With HSE06 (relaxed in HSE06), we obtain for chlorine incorporated in place of oxygen in a low-density amorphous InGaZnO₄ network (mass density 4.75 g/cm³) (remark: a learned potential made the glass; not checked against measurements; the sites that gave a value needn't be typical) a standard deviation over sites of the Fermi level, counted upwards from the conduction band minimum, at which the ion takes two electrons and parts into a neutral O vacancy and a distant ion (charge +1) of 0.23 eV.

Calculations on a technetium substitutional on silicon in quartz (SiO₂) [P3₂21] (overall spin moment 3 μB when the defect charge is -2, 4 μB when it is -3, metastable arrangement when it is -2) with r2SCAN meta-GGA (remark: an unsure charge correction; such values missed their lab check) yield a relaxation energy in charge state -2, from the equilibrium geometry of charge state -3 of 1.34 eV, a Huang–Rhys factor for lattice relaxation after the charge-state change -3 → -2, evaluated in charge state -2 of 44, an effective phonon energy ħΩ in charge state -2, along the -2/-3 configuration coordinate of 24 meV, a relaxation energy in charge state -3, from the equilibrium geometry of charge state -2 of 1.35 eV, a Huang–Rhys factor for lattice relaxation after the charge-state change -2 → -3, evaluated in charge state -3 of 45 and an effective phonon energy ħΩ in charge state -3, along the -2/-3 configuration coordinate of 24 meV.

Calculations on a Ga atom (bonded to 5 O; 2.91 Å from the defect) at interstitial H (charge +1; as a hydroxyl; nearest metals Ga at 2.5 Å, Ga at 2.5 Å, Ga at 2.7 Å, Ga at 2.9 Å and Ga at 3.1 Å) in Ga₂O₃ in the amorphous phase with r2SCAN meta-GGA (remark: such values missed their lab check; a learned potential made the glass) yield a ⁷¹Ga quadrupolar coupling constant C_Q of -20.6 MHz and a η (EFG) of 0.03.

With BEEF-vdW on rev-vdW-DF2 geometries, we obtain for an ordered monolayer of the thiol C12H26S (R-SH → RS* + ½ H2, R = dodecyl) on bare tetragonal W₂N(001), of the β-Mo₂N type (remark: not checked against measurements; the uncoated surface has a lower, rebuilt form; a small difference, which magnifies errors) a grafting energy per additional molecule between grafting densities of 3.64 and 5.46 nm⁻² (negative = favourable) of -2.3 eV.